Compound & Symmetry & Case & Theory & Result \\
\hline
TiV2C3 & C2/m, no. 12 & - & DFT-r2SCAN & unscreened plasma frequency ωp from the r²SCAN functional 4.55 eV; 300 K resistivity of 8-nm-wide square nanowires calculated with the r²SCAN functional 45.4 μΩ cm; electrical resistivity due to phonon scattering at 77 K, calculated with Ziman's formula and the r2SCAN functional 3.28 μΩ cm; electron transport lifetime τtr at 300 K (Drude model, r2SCAN) 6.1 fs; temperature coefficient of the phonon-limited resistivity at 300 K in r2SCAN 0.443 % per K; ratio of the largest to the smallest principal resistivity 1.34 \\
Li8Hg2Sn & R-3m, no. 166 & - & DFT-r2SCAN & unscreened plasma frequency ωp from the r²SCAN functional 5.07 eV; 300 K resistivity of 8-nm-wide square nanowires calculated with the r²SCAN functional 39.6 μΩ cm; electrical resistivity due to phonon scattering at 77 K, calculated with Ziman's formula and the r2SCAN functional 5.72 μΩ cm; electron transport lifetime τtr at 300 K (Drude model, r2SCAN) 6.3 fs; temperature coefficient of the phonon-limited resistivity at 300 K in r2SCAN 0.362 % per K; maximum-to-minimum directional resistivity ratio from the r²SCAN functional 1.58 \\
CuGeAsTe & R3m & - & the bands' velocities (r2SCAN, with PBEsol's spin-orbit correction) & unscreened plasma frequency ωp from the r²SCAN functional 2.40 eV \\
ScIr2In & Fm-3m, no. 225 & spin-orbit: if heavy & the bands' velocities (r2SCAN, with PBEsol's spin-orbit correction) & unscreened plasma frequency ωp from the r²SCAN functional 2.47 eV \\
MgCu2Ge & I4_1/amd, no. 141 & - & DFT-r2SCAN & unscreened plasma frequency ωp from the r²SCAN functional 5.66 eV; 300 K resistivity of 8-nm-wide square nanowires calculated with the r²SCAN functional 13.4 μΩ cm; electrical resistivity due to phonon scattering at 77 K, calculated with Ziman's formula and the r2SCAN functional 1.88 μΩ cm; electron transport lifetime τtr at 300 K (Drude model, r2SCAN) 13.9 fs; temperature coefficient of the phonon-limited resistivity at 300 K in r2SCAN 0.358 % per K; ratio of the largest to the smallest principal resistivity 7.27 \\
ScTiNbB6 & P6_3/mmc, no. 194 & - & DFT-r2SCAN & unscreened plasma frequency ωp from the r²SCAN functional 3.86 eV; 300 K resistivity of 8-nm-wide square nanowires calculated with the r²SCAN functional 29.8 μΩ cm; electrical resistivity due to phonon scattering at 77 K, calculated with Ziman's formula and the r2SCAN functional 0.32 μΩ cm; electron transport lifetime τtr at 300 K (Drude model, r2SCAN) 41.2 fs; temperature coefficient of the phonon-limited resistivity at 300 K in r2SCAN 0.519 % per K; maximum-to-minimum directional resistivity ratio from the r²SCAN functional 1.41 \\
Pd5Zn5Sb & P3m1, no. 156 & spin-orbit: if heavy & the bands' velocities (r2SCAN, with PBEsol's spin-orbit correction) & unscreened plasma frequency ωp from the r²SCAN functional 5.08 eV \\
Y3Sb2Te & Immm, no. 71 & spin-orbit: if heavy & the bands' velocities (r2SCAN, with PBEsol's spin-orbit correction) & unscreened plasma frequency ωp from the r²SCAN functional 3.87 eV \\
CsK8Br & I4/mmm, no. 139 & - & DFT-r2SCAN & unscreened plasma frequency ωp from the r²SCAN functional 3.12 eV; 300 K resistivity of 8-nm-wide square nanowires calculated with the r²SCAN functional 26.0 μΩ cm; electrical resistivity due to phonon scattering at 77 K, calculated with Ziman's formula and the r2SCAN functional 2.30 μΩ cm; electron transport lifetime τtr at 300 K (Drude model, r2SCAN) 52.2 fs; temperature coefficient of the phonon-limited resistivity at 300 K in r2SCAN 0.337 % per K; ratio of the largest to the smallest principal resistivity 18.70 \\
Sc8Tc4Cu3Au & Pm-3m, no. 221 & spin-orbit: if heavy & the bands' velocities (r2SCAN, with PBEsol's spin-orbit correction) & unscreened plasma frequency ωp from the r²SCAN functional 2.05 eV \\
ScB4 & P4/mbm & - & DFT-r2SCAN & unscreened plasma frequency ωp from the r²SCAN functional 3.31 eV; 300 K resistivity of 8-nm-wide square nanowires calculated with the r²SCAN functional 42.9 μΩ cm; ρph(77 K) from Ziman's resistivity formula 3.97 μΩ cm; electron transport lifetime τtr at 300 K (Drude model, r2SCAN) 13.1 fs; temperature coefficient of the phonon-limited resistivity at 300 K in r2SCAN 0.415 % per K; maximum-to-minimum directional resistivity ratio from the r²SCAN functional 2.00 \\
Sc2TcAu & Fm-3m & spin-orbit: if heavy & the bands' velocities (r2SCAN, with PBEsol's spin-orbit correction) & unscreened plasma frequency ωp from the r²SCAN functional 3.52 eV \\
Dy2Cu2Ge3 & Cmcm & - & DFT-r2SCAN & unscreened plasma frequency ωp from the r²SCAN functional 2.96 eV; 300 K resistivity of 8-nm-wide square nanowires calculated with the r²SCAN functional 47.7 μΩ cm; electrical resistivity due to phonon scattering at 77 K, calculated with Ziman's formula and the r2SCAN functional 6.37 μΩ cm; electron transport lifetime τtr at 300 K (Drude model, r2SCAN) 15.3 fs; temperature coefficient of the phonon-limited resistivity at 300 K in r2SCAN 0.355 % per K; ratio of the largest to the smallest principal resistivity 3.19 \\
DyCuIn & P-62m & - & DFT-r2SCAN & unscreened plasma frequency ωp from the r²SCAN functional 3.72 eV; 300 K resistivity of 8-nm-wide square nanowires calculated with the r²SCAN functional 18.9 μΩ cm; electrical resistivity due to phonon scattering at 77 K, calculated with Ziman's formula and the r2SCAN functional 5.56 μΩ cm; electron transport lifetime τtr at 300 K (Drude model, r2SCAN) 12.9 fs; temperature coefficient of the phonon-limited resistivity at 300 K in r2SCAN 0.345 % per K; ratio of the largest to the smallest principal resistivity 3.21 \\
YThN2 & I41/amd & spin-orbit: if heavy & the bands' velocities (r2SCAN, with PBEsol's spin-orbit correction) & unscreened plasma frequency ωp from the r²SCAN functional 5.62 eV \\
Ni2Be2P & P3m1, no. 156 & - & DFT-r2SCAN & unscreened plasma frequency ωp from the r²SCAN functional 4.72 eV; 300 K resistivity of 8-nm-wide square nanowires calculated with the r²SCAN functional 21.7 μΩ cm; electrical resistivity due to phonon scattering at 77 K, calculated with Ziman's formula and the r2SCAN functional 1.61 μΩ cm; electron transport lifetime τtr at 300 K (Drude model, r2SCAN) 14.8 fs; phonon-limited TCR at 300 K 0.409 % per K; maximum-to-minimum directional resistivity ratio from the r²SCAN functional 2.77 \\
Zr4B2BiS & P-6m2, no. 187 & spin-orbit: if heavy & the bands' velocities (r2SCAN, with PBEsol's spin-orbit correction) & unscreened plasma frequency ωp from the r²SCAN functional 3.10 eV \\
Sc4Sb3Se & Cmmm, no. 65 & - & the bands' velocities (r2SCAN, with PBEsol's spin-orbit correction) & unscreened plasma frequency ωp from the r²SCAN functional 3.46 eV \\
La2AsTe & P4/mmm, no. 123 & spin-orbit: if heavy & the bands' velocities (r2SCAN, with PBEsol's spin-orbit correction) & unscreened plasma frequency ωp from the r²SCAN functional 3.97 eV \\
Pd5CuHg3 & I4mm, no. 107 & spin-orbit: if heavy & the bands' velocities (r2SCAN, with PBEsol's spin-orbit correction) & unscreened plasma frequency ωp from the r²SCAN functional 5.70 eV \\
ordered Hf0.5Zr0.5C & R-3m, no. 166 & spin-orbit: if heavy & the bands' velocities (r2SCAN, with PBEsol's spin-orbit correction) & unscreened plasma frequency ωp from the r²SCAN functional 3.29 eV \\
ScHfN2 & I41/amd & - & DFT-r2SCAN & unscreened plasma frequency ωp from the r²SCAN functional 6.78 eV; 300 K resistivity of 8-nm-wide square nanowires calculated with the r²SCAN functional 19.9 μΩ cm; electrical resistivity due to phonon scattering at 77 K, calculated with Ziman's formula and the r2SCAN functional 0.78 μΩ cm; electron transport lifetime τtr at 300 K (Drude model, r2SCAN) 9.6 fs; temperature coefficient of the phonon-limited resistivity at 300 K in r2SCAN 0.477 % per K; maximum-to-minimum directional resistivity ratio from the r²SCAN functional 1.17 \\